Computed values

a-InGaZnO₄ at a low density of 5.53 g/cm³, O atom (neighbours Zn at 1.88 Å (which has 3 O), Zn at 1.93 Å (4 O), In at 2.01 Å (4 O); 3.39 Å from the defect) at an O vacancy (charge +2; the missing O was bonded to 2 In and 1 Zn; nearest metals Zn at 2.8 Å, In at 2.9 Å, Zn at 3.2 Å, In at 3.3 Å and Ga at 3.6 Å); r2SCAN (remark: such values missed their lab check; a learned potential made the glass; the sign means little, as η is near 1); C_Q(¹⁷O) 3.72 MHz; asymmetry ηQ of the quadrupole coupling tensor 0.98